{"compound": "Ni₄Pd₂PtFe", "space_group": "P4mm", "system": "Ir replacing Pt, 1 in 4", "method": "DFT-r2SCAN", "substitutional energy [eV]": 0.64}
{"compound": "Pd₂Zr₄O", "space_group": "Fd3̄m", "system": "F replacing O, 1 in 4", "method": "DFT-PBE", "remark": "doubtful: it includes the strain energy of another functional's geometry", "substitutional energy [eV]": 2.08}
{"compound": "In₄PAs₃", "space_group": "Pm", "method": "MACE-MPA-0 (machine-learned potential)", "atomic volume [Å^3/atom]": 28.9}
{"compound": "SnGe2SeTe2", "space_group": "Cm", "system": "P substituting for Te (site 1 of 2), 1 in 8", "method": "DFT-PBE", "remark": "doubtful: it includes the strain energy of another functional's geometry", "substitutional energy [eV]": 0.72}
{"compound": "Al₂B₃N₅", "space_group": "Cm", "system": "neutral vacancy on the N sublattice (site 5 of 5), 30-atom cell, from the pure elements", "method": "DFT-PBEsol", "ΔEf [eV]": 6.31}
{"compound": "Cu₄NbTi", "space_group": "Amm2", "system": "(110) facet, 5.7 Å film", "method": "DFT-PBEsol", "N(E) within ~0.2 eV of EF [states/eV per atom]": 0.763}
{"compound": "ZnAl2Se4", "space_group": "I-4", "system": "Cd substituting for Al (site 1 of 2), 1 in 10", "method": "WC", "calculated largest Eg near the Fermi energy [eV]": 1.884, "calculated HOMO-LUMO energy gap ΔEHL [eV]": 0.000, "measured": "undoped ZnAl2Se4 (I-4): band gap 3.5 eV (single crystal, 298 K)"}
{"compound": "W₃GeSi₅", "space_group": "Fmm2", "system": "As replacing Si (next to 3 Ge, 2 Si and 5 W), 1 in 15", "method": "PW91", "N(E) within ~0.4 eV of EF [states/eV per atom]": 0.189}
{"compound": "Na2S", "space_group": "Pnma", "system": "(001) surface, 12.5 Å film", "method": "DFT-PBE", "EA [eV]": 2.00}
{"compound": "Ti₂CSn MAX phase", "method": "DFT-r2SCAN", "unit-cell edge length a [Å]": 3.169, "lattice parameter c [Å]": 13.72, "measured": "a = 3.16, c = 13.67 Å (MAX phase)"}
{"compound": "corundum-type Ti2O3", "space_group": "R-3c", "system": "(0001) surface, 9.3 Å film", "method": "DFT-PBEsol", "N(E) within ~0.2 eV of EF [states/eV per atom]": 1.012}
{"compound": "GaIn₃Te₂SeS", "system": "2D sheet", "method": "PBE+D3(BJ)", "valence band maximum below the vacuum level [eV]": 5.66}
{"compound": "CsCl-type RhAl", "method": "DFT-PBE", "N(E) within ~0.4 eV of EF [states/eV per atom]": 0.299}
{"compound": "Al₄GaSb₅", "space_group": "Imm2", "system": "(100) facet, 8.7 Å film", "method": "DFT-PBE", "valence band maximum below the vacuum level [eV]": 4.74}
{"compound": "GaIn₃Te₄", "space_group": "I4̄2m", "system": "(100) facet, 4.1 Å film", "method": "DFT (LDA)", "valence band maximum below the vacuum level [eV]": 5.03}
{"compound": "SnZrS₂Se₂", "space_group": "Pm", "system": "2D sheet, 2 layers", "method": "DFT (LDA)", "remark": "doubtful", "vacuum work function [eV]": 6.15}
{"compound": "CdIrTh", "space_group": "P6̄2m", "method": "TPSS", "N(E) within ~0.4 eV of EF [states/eV per atom]": 0.715}
{"compound": "alpha-aluminum(III) oxide", "system": "(101̄1) facet, 6.0 Å film", "method": "r²SCAN+D3(BJ)", "EA [eV]": 2.50, "measured": "Al2O3 (phase not stated): electron affinity 1.35 eV"}
{"compound": "laffittite (HgAgAsS₃)", "system": "neutral vacancy on the Hg sublattice, 36-atom cell, from the pure elements", "method": "PBE+D3(BJ)", "remark": "doubtful: it includes the strain energy of another functional's geometry", "ΔEf [eV]": 2.18}
{"compound": "CdI2-type germanium(II) iodide", "space_group": "P3̄m1", "system": "2D sheet, 1 layer", "method": "rev-vdW-DF2", "EA [eV]": 3.92}
{"compound": "trigonal Ge₂Bi₂Te₅", "system": "neutral interstitial Ge, 36-atom cell, from the pure elements", "method": "MACE-MPA-0 (machine-learned potential)", "remark": "doubtful: it includes the strain energy of another functional's geometry", "ΔEf [eV]": 0.96}
{"compound": "chalcopyrite beryllium silicon nitride", "system": "(110) facet, 5.8 Å film", "method": "rSCAN", "valence band maximum below the vacuum level [eV]": 6.57}
{"compound": "Mn₂CsP₂", "space_group": "I4/mmm", "system": "(101) facet, 3.7 Å film", "method": "DFT (LDA)", "remark": "doubtful", "N(E) within ~0.2 eV of EF [states/eV per atom]": 0.345, "spin polarisation near the Fermi level [%]": -37.16}
{"compound": "molybdomenite (lead(II) selenite)", "method": "DFT-PBEsol", "average bond length from Se to its 3 closest atoms [Å]": 1.725}
{"compound": "rutile WO2", "space_group": "P42/mnm", "system": "(100) surface, 10.0 Å film", "method": "revPBE", "remark": "doubtful: it includes the strain energy of another functional's geometry", "specific surface energy [J m⁻²]": 1.41}
{"compound": "zinc-blende AlP", "space_group": "F-43m", "system": "Sn substituting for Al, 1 in 27", "method": "SevenNet-0 (machine-learned potential)", "substitutional energy [eV]": 1.28}
{"compound": "GeSnO4", "space_group": "Cmmm", "method": "DFT (LDA)", "atomic volume [Å^3/atom]": 10.8}
{"compound": "Pb₃SSeTe", "space_group": "Imm2", "system": "(010) facet, 12.6 Å film", "method": "DFT-PBE", "valence band maximum below the vacuum level [eV]": 4.55}
{"compound": "BiSbSeTe₂", "space_group": "R3m", "system": "2D sheet, 1 layer", "method": "PBE+D3(BJ)", "remark": "doubtful", "valence band maximum below the vacuum level [eV]": 4.96}
{"compound": "GeBi₂Se₂Te₂", "space_group": "R3̄m", "method": "optB88-vdW", "atomic volume [Å^3/atom]": 30.5}
{"compound": "NiAs-type nickel bismuthide", "system": "Sb replacing Bi, 12.5% Sb", "method": "DFT-PBEsol", "unit-cell edge length a [Å]": 4.080, "lattice parameter c [Å]": 5.163, "⟨d⟩ from the doped site to its 6 NNs [Å]": 2.606, "change in average atomic volume [%]": -1.386}
{"compound": "TiMnI₆", "space_group": "R3", "system": "2D sheet, 2 layers", "method": "DFT-PBE", "EA [eV]": 5.18}